r²SCAN+U run on AcBi3Fe4O12 (Pm) finished: mean atomic volume = 12 Å³ per atom